With HSE, we obtain for a carbon–hafnium defect pair (C_{Si}–Hf_{Si}) in beta-trisilicon tetranitride (charge +1, spin 1/2, about C1 symmetry, nucleus: Si with 4 N at 1.73 to 1.74 Å, 1.73 Å from the atom with the most spin) (remark: the isotropic part lacks core polarization) a ²⁹Si Fermi contact term of 29.6 MHz and a ²⁹Si anisotropic hyperfine parameter b (with A∥ = a + 2b) of 0.66 MHz.

Calculations on a beryllium–fluorine defect pair (Be_{Si}–F_{i}) in 4H-carborundum (4H polytype, charge 0, spin 1/2, on the hexagonal site of Si, about Cs symmetry, nucleus: Si with 4 C at 1.85 to 1.91 Å, 1.85 Å from the atom with the most spin, mean of 2 alike) with PBEsol on HSE06 geometries (remark: the isotropic part lacks core polarization) yield a ²⁹Si Fermi contact term of 21.6 MHz and a ²⁹Si anisotropic hyperfine parameter b (with A∥ = a + 2b) of 0.30 MHz.

With HSE, we obtain for Se on Si's site next to Se on Si's site in diamond cubic Si (space group Fd-3m) (charge +1, spin 1/2, about D3d symmetry, nucleus: Si with 4 Si at 2.35 to 2.37 Å, 3.74 Å from the atom with the most spin, mean of 12 alike) (remark: probably depends on the cell's size; sensitive to the k-mesh; the isotropic part lacks core polarization) a ²⁹Si Fermi contact term of -11.9 MHz and a ²⁹Si anisotropic hyperfine parameter b (with A∥ = a + 2b) of -0.49 MHz.

With DD-PBE0 on HSE06 geometries, we obtain for a gallium–phosphorus defect pair (Ga_{Si}–P_{Si}) in alpha-quartz silicon dioxide (charge +1, spin 1/2, about C1 symmetry, nucleus: Si with 4 O at 1.60 to 1.64 Å, 3.87 Å from the atom with the most spin) (remark: HSE06, which gave the structure, may spread the hole too far; the isotropic part lacks core polarization) a ²⁹Si Fermi contact term of 1.56 MHz and a ²⁹Si anisotropic hyperfine parameter b (with A∥ = a + 2b) of -0.45 MHz.

With r2SCAN on HSE06 geometries, we obtain for the manganese interstitial in zinc-blende Si0.5Ge0.5 (an ordered alloy, charge 0, spin 3/2, about C3v symmetry, nucleus: Si with 4 Ge at 2.38 to 2.40 Å, 4.64 Å from the atom with the most spin, mean of 3 alike) (remark: the ground state is unsure; the isotropic part lacks core polarization) a ²⁹Si Fermi contact term of -5.04 MHz and a ²⁹Si anisotropic hyperfine parameter b (with A∥ = a + 2b) of -0.41 MHz.